Q: What does HSE06 on r2SCAN geometries give for an O atom (bonded to 4 In; 3.52 Å from the defect) at interstitial H (charge +1; as a hydroxyl; nearest metals Ga at 2.4 Å, In at 2.5 Å, In at 2.7 Å, In at 2.9 Å and In at 3.0 Å) in InGaZnO4 in the amorphous state (remark: such values missed their lab check; a learned potential made the glass)?
A: The C_Q (e²qQ/h) of ¹⁷O is -2.09 MHz.

Q: What does HSE06 on r2SCAN geometries give for an O atom (bonded to 2 Ga and 1 Zn; 2.57 Å from the defect) at an O vacancy holding one H (charge +1; as H on metal; the missing O was bonded to 2 In, 1 Ga and 1 Zn; nearest metals Ga at 1.7 Å, In at 2.1 Å, In at 2.6 Å, Zn at 2.6 Å and Ga at 3.7 Å) in amorphous 1:3:2 indium-gallium-zinc oxide (remark: such values missed their lab check; a learned potential made the glass)?
A: The C_Q (e²qQ/h) of ¹⁷O is 4.59 MHz.

Q: What does r2SCAN with semicore states give for an O atom (bonded to 3 Ga at 1.87 to 1.93 Å) in amorphous 1:4:1 indium-gallium-zinc oxide (quenched structure 2, no defects) (remark: such values missed their lab check; a learned potential made the glass)?
A: The C_Q (e²qQ/h) of ¹⁷O is 5.28 MHz.

Task: estimate the LAK on r2SCAN geometries result for an O atom (bonded to 3 In and 1 Ga at 1.96 to 2.28 Å) in amorphous 4:1:1 indium-gallium-zinc oxide (quenched structure 3, no defects) (remark: such values missed their lab check; a learned potential made the glass).
Answer: C_Q (e²qQ/h) of ¹⁷O -1.68 MHz